ωB97M-V/SMD//B3LYP-D4 gives the second transition state in the aqueous cleavage of the Hf-O bond of HfF3-OSi(OH)3 (a cluster model of a silicate of Hf) by HF (3 further explicit waters, etchant at 1 mol/L, a path on which the metal first binds the new group; at this point: H transfer) a bond order (Wiberg) of the Hf–O linkage to the departing fragment of 0.65, an IAO charge on the central Hf atom of 1.88 e and an IAO atomic charge on the departing O atom of -0.99 e. HSE06-D3(BJ)//r2SCAN+rVV10 gives the etch step (*Ge)2(*SiCl)SiCl → the surface without it + SiCl2(g) (SiCl2 leaving, with its neighbour's Cl; Ge in place of two of the site's Si neighbours) on Si(100) 2×1 with both atoms of every dimer bearing one Cl (lateral cell area of 1.18 nm²) (remark: r2SCAN+rVV10 missed its lab check on desorption; for the first to leave a perfect terrace) an energy of reaction with the products at infinite separation of 5.46 eV and an energy to desorb the gaseous product of 0.77 eV. r2SCAN+rVV10//rev-vdW-DF2 gives C2H2* → 2 CH* on B-precovered Rh(111) (23.8 B/nm²) (simulation cell of 1.01 nm² in the surface plane) (remark: not checked against measurements; the surface itself rearranges; the layer rearranges into a lower form than its reference; the layer has a lower arrangement that the search missed; the slab's lower magnetic state isn't used) a reaction energy with each species adsorbed separately of -0.46 eV. rev-vdW-DF2 gives the bimolecular step Ti(N(CH3)2)2Cl2(ad) + AlI3(ad) → Ti(N(CH3)2)2Cl(ad) + AlClI3(ad) on the Al-terminated Al3Ti(110) slab (remark: this method missed its lab check; the program warned about an electronic state; only an estimate, as no saddle converged; further bonds break past the saddle) an E_act vs. separately adsorbed reactants of 1.40 eV.